Computed values

LAK on r2SCAN geometries run on amorphous InGaZnO4 (cooled at 270 K/ps), O atom (bonded to 1 In and 2 Ga; 3.99 Å from the defect) at interstitial H (charge +1; as a hydroxyl; nearest metals Zn at 2.3 Å, Zn at 2.4 Å, Ga at 2.5 Å, Ga at 2.8 Å and In at 3.2 Å) (remark: such values missed their lab check; a learned potential made the glass) finished: oxygen-17 quadrupolar coupling C_Q = -2.82 MHz